Simulation summary

Within HSE, Mn on the Si site (Mn_Si) in β-trisilicon tetranitride [No. 176] (charge -1, spin 2, about Cs symmetry, nucleus: N with 2 Si at 1.69 Å and 1 Mn at 1.89 Å, 1.89 Å from the atom with the most spin) is found to have a net p spin on the atom (in its PAW sphere) of 0.008 electrons.
Within HSE, a pair made of C on the O site and C on the O site (C_O–C_O) in monoclinic hafnium(IV) oxide (charge -1, spin 1/2, on the O site with 4 Hf at a mean 2.20 Å and the O site with 3 Hf at a mean 2.08 Å, about C1 symmetry, nucleus: O with 3 Hf at 2.02 to 2.14 Å, 2.97 Å from the atom with the most spin) is found to have a net p spin on the atom (in its PAW sphere) of 0.014 electrons.
As on Si's site next to C on Si's site in α-quartz SiO2 [P3221] (charge 0, spin 1/2, about C1 symmetry, nucleus: O with 1 Si at 1.62 Å and 1 As at 1.81 Å, 1.81 Å from the atom with the most spin) was studied in HSE (remark: this charge is never the stable one), where its net p spin on the atom (in its PAW sphere) equals 0.171 electrons.
Within HSE, Ge on Ga's site next to a vacancy of Ga in wurtzite GaN [P63mc] (charge -1, spin 1/2, about Cs symmetry, nucleus: N with 4 Ga at 1.94 to 1.97 Å, 2.97 Å from the atom with the most spin) is found to have a net p spin on the atom (in its PAW sphere) of 0.027 electrons.